Within HSE06 on r²SCAN geometries, an O atom (bonded to 1 In and 2 Ga; 2.76 Å from the defect) at an O vacancy (charge 0; the missing O was bonded to 1 Ga and 2 Zn; nearest metals Zn at 1.4 Å, Zn at 1.6 Å, Ga at 1.6 Å, Zn at 3.5 Å and Ga at 3.6 Å) in a-InGaZnO$_{4}$ (low density, 5.24 g/cc) (remark: such values missed their lab check; a learned potential made the glass) is found to have a ¹⁷O quadrupole coupling C_Q (eQV_zz/h) of 5.55 MHz.